gaseous SnOBr2⁻, doublet, anion of: dibromooxotin / ωB97X-D3(BJ) / harmonic wavenumber (mode 1 of 6 in ascending order) 68 cm-1 / harmonic wavenumber (mode 2 of 6 in ascending order) 111 cm-1 / harmonic wavenumber (mode 3 of 6 in ascending order) 126 cm-1 / harmonic wavenumber (mode 4 of 6 in ascending order) 210 cm-1 / harmonic wavenumber (mode 5 of 6 in ascending order) 210 cm-1 / harmonic wavenumber (mode 6 of 6 in ascending order) 631 cm-1
clean (0001) surface of ruthenium, reaction HfCp(NMe2)3 → Hf(C5H5)(NMe2)2* + NMe2* (HfCp(NMe2)3 = (cyclopentadienyl)tris(dimethylamido)hafnium) at a full inhibitor layer of C6H6 (bound by C6H6 → C6H6*; 2.5 per nm²), 1.57 nm² supercell / rev-vdW-DF2//r2SCAN+rVV10 (remark: not checked against measurements; includes a rearrangement of the surface; the inhibitors move aside, over an unknown barrier) / transition-state energy (relative to the separated reactants) 1.99 eV / activation barrier (from the adsorbed state) 2.69 eV / shift of the transition-state energy by the inhibitor (inhibited less uninhibited surface, each at its best site) 3.77 eV
RuCp2 adsorbed on β-Si3N4(0001) with 6.0 OH and 6.0 NH per nm², molecular adsorption, coverage 0.67 nm⁻² / CCSD(T)-corrected RPA+rSE//r2SCAN+rVV10 (remark: not checked against measurements; the cluster correction is less sure than usual; the surface is metastable, as it has a lower form) / adsorption energy (negative if bound) -0.50 eV
non-crystalline In–Ga–Zn oxide with [In]:[Ga]:[Zn] = 10:1:1, O atom (bonded to 2 In and 1 Ga; 3.60 Å from the defect) at interstitial H (charge +1; as a hydroxyl; nearest metals Zn at 2.4 Å, In at 2.6 Å, Ga at 2.6 Å, In at 2.7 Å and In at 2.8 Å) / r2SCAN (remark: not checked against measurements; a learned potential made the glass; without the cell's charged background, about 0.2 eV higher per unit of positive charge; with the core hole its sign may differ) / initial-state O 1s binding-energy shift (relative to its element's mean in the defect-free film) 0.18 eV / initial-state O 1s binding-energy shift (relative to the same atom without the defect) 0.01 eV
ZnInGaO4 (R3m), B on Ga's site, ordered model, charge +2, B relaxed off the site, no free-carrier scattering, 1e20 defects/cm³ / r2SCAN + T-matrix and Boltzmann transport (remark: this method missed its lab check on dopants that give free carriers; the defect's scattering is probably a little low; the real, disordered material conducts heat much less well) / lattice thermal conductivity at 300 K (perpendicular to c) 17.2 W/(m K) / lattice thermal conductivity at 300 K (along c) 14.8 W/(m K)
aqueous cleavage of the Si-O bond of Si(OSiH3)2(SiH3)-OSiH3 (a cluster model of silicon's native oxide) by F⁻, 1 M etchant, 3 more waters treated explicitly, associative channel / ωB97M-V/SMD//B3LYP-D4 (remark: this method missed its lab check) / gas-phase electronic part of the Gibbs energy barrier at 25 °C -92.7 kJ/mol / continuum solvation part of the Gibbs energy barrier at 25 °C 76.9 kJ/mol / zero-point part of the Gibbs energy barrier at 25 °C 14.9 kJ/mol / thermal enthalpy part of the Gibbs energy barrier at 25 °C -6.9 kJ/mol / entropic (-TΔS) part of the Gibbs energy barrier at 25 °C 76.3 kJ/mol
atomic H adsorbed on bare Ni(100), coverage 1.04 per nm² / rev-vdW-DF2 (remark: the same calculation in r2SCAN+rVV10 missed its lab check) / adsorption energy (negative if bound) -2.91 eV / adsorption energy (against half a free H2 molecule) -0.48 eV
the aqueous oxidation of the Si-Si bond of SiH2(SiH3)-SiH3 (a cluster model of silicon) by H2O2 with NH3, 3 further explicit waters, etchant at 1 mol/L, its parts already together, multistep oxidation / r2SCAN-D4/SMD//B3LYP-D4 (remark: this method missed its lab check; the change with temperature is unreliable) / log10 of the Eyring rate per bond in s⁻¹ (80 °C, 1 mol/L of preassociated etchant) 2.8
clean (111) surface of platinum, reaction MoCl5 → MoCl4* + Cl* at a full inhibitor layer of bis(dimethylamino)dimethylsilane (bound by SiMe2(NMe2)2 → SiC6H17N2* + ½ H2; 1.2 per nm²), cell footprint 1.67 nm², gas pressure set to 10 Pa / transition-state theory on r2SCAN+rVV10 (remark: not checked against measurements; the product can fall back, so it assumes a further step that takes 1 s; with estimated vibrations) / log10 of the net rate per site in s⁻¹, ignoring competing reactions (250 °C) -0.5 / log10 of the net rate per site in s⁻¹, ignoring competing reactions (400 °C) -0.2 / log10 of the net rate per site in s⁻¹, ignoring competing reactions (550 °C) 0.0
Si adatom on LuSi(001) (CrB-type, Lu/Si-terminated), unreconstructed / r2SCAN (remark: this method missed its lab check on pure metals' adatoms; this ideal face wouldn't be stable in equilibrium) / migration barrier (along [100]) 1.55 eV / migration barrier (across [100]) 1.87 eV
removal of one fluorine atom from an isolated IrOF4 molecule to leave IrOF3 / PBE0-D3(BJ)//ωB97X-D3(BJ) (remark: not checked against measurements) / bond dissociation energy at 0 K 2.61 eV
indium zinc oxide (amorphous, 1 In per 2 Zn), O atom (bonded to 1 In and 3 Zn; 2.99 Å from the defect) at an O vacancy (charge 0; the missing O was bonded to 1 In and 3 Zn; nearest metals In at 1.9 Å, Zn at 2.0 Å, Zn at 2.5 Å, Zn at 2.6 Å and Zn at 3.3 Å) / LAK on r2SCAN geometries (remark: such values missed their lab check; a learned potential made the glass; the structure isn't a minimum in HSE06; includes a lasting rearrangement of the glass) / quadrupole coupling C_Q of ¹⁷O -1.05 MHz